dissociative ionization of gaseous Te(SiH$_3$) by electron impact yielding Te⁺ + SiH$_3$ + 2 e⁻ by r2SCAN-D4//ωB97X-D3(BJ) (remark: not checked against measurements) -> 0 K thermochemical threshold energy 11.63 eV
electron attachment to an isolated Ir(OH)$_2$ molecule with dissociation into neutral Ir(OH) and the OH⁻ anion by ωB97M-V//ωB97X-D3(BJ) (remark: not checked against measurements; a ground state's spin is unsure; spin-contaminated) -> 0 K thermochemical threshold energy 2.21 eV
gas-phase dissociative ionization e⁻ + TiCl4(NCMe) → TiCl3(NCMe)⁺ + Cl + 2 e⁻, NCMe: acetonitrile by ωB97M-V//ωB97X-D3(BJ) (remark: not checked against measurements) -> 0 K thermochemical threshold energy 10.18 eV
gas-phase dissociative ionization e⁻ + Se(vinyl)2 → Se(vinyl) + C2H3⁺ + 2 e⁻ by B2GP-PLYP-D3(BJ)//ωB97X-D3(BJ) (remark: not checked against measurements) -> 0 K thermochemical threshold energy 11.61 eV
gas-phase ionizing electron–CH₂(SiCl₃)₂ collision yielding H + SiCl₃CHSiCl₃⁺ + 2e with the ion in a rearranged structure, parent molecule: bis(trichlorosilyl)methane by PBE0-D3(BJ)//ωB97X-D3(BJ) (remark: not checked against measurements) -> 0 K thermochemical threshold energy 12.85 eV
gas-phase ion-pair formation e⁻ + InMe2(nBu) → InMe(nBu)⁺ + CH3⁻ + e⁻ by PBE0-D3(BJ)//ωB97X-D3(BJ) (remark: not checked against measurements) -> 0 K thermochemical threshold energy 8.19 eV
the gas-phase dissociative electron attachment e⁻ + ZrCl(OMe)3 → Zr(OMe)3⁻ + Cl by B2GP-PLYP-D3(BJ)//ωB97X-D3(BJ) (remark: not checked against measurements) -> 0 K thermochemical threshold energy 4.92 eV
ionizing collision of an electron with a free AsOBr$_2$ molecule producing AsOBr + Br⁺ + 2e by PBE0-D3(BJ)//ωB97X-D3(BJ) (remark: not checked against measurements) -> 0 K thermochemical threshold energy 12.79 eV
F atom elimination from BrF$_3$ upon gas-phase electron capture to leave the BrF$_2$⁻ anion by ωB97M-V//ωB97X-D3(BJ) (remark: not checked against measurements) -> 0 K thermochemical threshold energy -2.17 eV
gas-phase dissociative electron attachment e⁻ + Zr(NEt2) → Zr⁻ + NEt2 by B2GP-PLYP-D3(BJ)//ωB97X-D3(BJ) (remark: not checked against measurements; a ground state's spin is unsure; an atom's spin-orbit lowering may be too small) -> 0 K thermochemical threshold energy 3.31 eV
gas-phase ion-pair formation e⁻ + GaEtCl → GaCl⁻ + C2H5⁺ + e⁻ by B2GP-PLYP-D3(BJ)//ωB97X-D3(BJ) (remark: not checked against measurements) -> 0 K thermochemical threshold energy 8.60 eV
gas-phase dissociative electron attachment e⁻ + AlH2(SMe) → AlH2⁻ + SMe by r2SCAN-D4//ωB97X-D3(BJ) (remark: not checked against measurements) -> 0 K thermochemical threshold energy 2.80 eV
reaction SnF$_2$(OH)$_2$(g) + e⁻ → SnF$_2$(OH)⁺(g) + OH(g) + 2e⁻ by ωB97M-V//ωB97X-D3(BJ) (remark: not checked against measurements) -> 0 K thermochemical threshold energy 13.05 eV
ionizing collision of an electron with a free WHCl$_3$ molecule producing WHCl$_2$ + Cl⁺ + 2e by ωB97M-V//ωB97X-D3(BJ) (remark: not checked against measurements) -> 0 K thermochemical threshold energy 17.26 eV
YBr$_2$⁺ + Br + 2e⁻ channel in electron ionization of gaseous YBr$_3$ by PBE0-D3(BJ)//ωB97X-D3(BJ) (remark: not checked against measurements) -> 0 K thermochemical threshold energy 11.13 eV
gas-phase ion-pair formation e⁻ + PMe2(NHMe) → PMe(NHMe)⁺ + CH3⁻ + e⁻ by PBE0-D3(BJ)//ωB97X-D3(BJ) (remark: not checked against measurements) -> 0 K thermochemical threshold energy 9.42 eV
the gas-phase dissociative ionization e⁻ + PHF2 → PHF⁺ + F + 2 e⁻ by CCSD(T)//ωB97X-D3(BJ) (remark: not checked against measurements) -> 0 K thermochemical threshold energy 14.52 eV
the gas-phase dissociative electron attachment e⁻ + InMe2(dmae) → InMe(dmae) + CH3⁻, dmae: 2-dimethylaminoethoxo by B2GP-PLYP-D3(BJ)//ωB97X-D3(BJ) (remark: not checked against measurements) -> 0 K thermochemical threshold energy 2.76 eV
W(CO)(NO)⁻ + CO channel of dissociative attachment to W(CO)$_2$(NO) in the gas phase by r2SCAN-D4//ωB97X-D3(BJ) (remark: not checked against measurements) -> 0 K thermochemical threshold energy 0.52 eV
gas-phase dissociative ionization e⁻ + W(SiMe3)F5 → W(SiMe3)F4⁺ + F + 2 e⁻ by r2SCAN-D4//ωB97X-D3(BJ) (remark: not checked against measurements; a ground state's spin is unsure) -> 0 K thermochemical threshold energy 12.04 eV
gas-phase dissociative electron attachment e⁻ + Rh(NH2)(chd) → Rh(chd)⁻ + NH2, chd: 1,3-cyclohexadiene by B2GP-PLYP-D3(BJ)//ωB97X-D3(BJ) (remark: not checked against measurements; spin-contaminated) -> 0 K thermochemical threshold energy 3.45 eV
GaFCl⁺ + F + 2e⁻ channel in electron ionization of gaseous GaF$_2$Cl by r2SCAN-D4//ωB97X-D3(BJ) (remark: not checked against measurements) -> 0 K thermochemical threshold energy 13.85 eV
gas-phase dissociative electron attachment e⁻ + TeHMe → TeMe⁻ + H by PBE0-D3(BJ)//ωB97X-D3(BJ) (remark: not checked against measurements) -> 0 K thermochemical threshold energy 1.02 eV
the gas-phase dissociative ionization e⁻ + AlCl(OEt) → AlCl⁺ + OEt + 2 e⁻ by CCSD(T)//ωB97X-D3(BJ) (remark: not checked against measurements; a structure keeps a stray imaginary mode) -> 0 K thermochemical threshold energy 12.09 eV
GeO⁺ + F + 2e⁻ channel in electron ionization of gaseous GeOF by ωB97M-V//ωB97X-D3(BJ) (remark: not checked against measurements) -> 0 K thermochemical threshold energy 13.29 eV
gas-phase dissociative electron attachment e⁻ + Ag(allyl) → Ag⁻ + allyl by r2SCAN-D4//ωB97X-D3(BJ) (remark: not checked against measurements) -> 0 K thermochemical threshold energy -0.06 eV
gas-phase dissociative ionization e⁻ + Hf(NMe2)3(OEt) → Hf(NMe2)2(OEt) + NMe2⁺ + 2 e⁻ by PBE0-D3(BJ)//ωB97X-D3(BJ) (remark: not checked against measurements; a ground state's spin is unsure; the ion is taken intact, though it has a lower isomer) -> 0 K thermochemical threshold energy 12.59 eV
gas-phase dissociative ionization e⁻ + n-C4H10 → C2H5⁺ + C2H5 + 2 e⁻, parent molecule: butane by PBE0-D3(BJ)//ωB97X-D3(BJ) -> 0 K thermochemical threshold energy 11.72 eV
gas-phase dissociative ionization e⁻ + BCpCl2 → BCl2⁺ + Cp + 2 e⁻ by ωB97M-V//ωB97X-D3(BJ) (remark: not checked against measurements) -> 0 K thermochemical threshold energy 10.89 eV
Br atom elimination from PbBr$_2$ upon gas-phase electron capture to leave the PbBr⁻ anion by r2SCAN-D4//ωB97X-D3(BJ) (remark: not checked against measurements) -> 0 K thermochemical threshold energy 1.62 eV
reaction OCH$_3$(g) + e⁻ → HCHO⁺(g) + H⁻(g) + e⁻, parent molecule: methoxy radical by PBE0-D3(BJ)//ωB97X-D3(BJ) (remark: not checked against measurements) -> 0 K thermochemical threshold energy 11.15 eV
the gas-phase dissociative electron attachment e⁻ + GeH3Et → GeH3 + C2H5⁻ by r2SCAN-D4//ωB97X-D3(BJ) (remark: not checked against measurements) -> 0 K thermochemical threshold energy 3.32 eV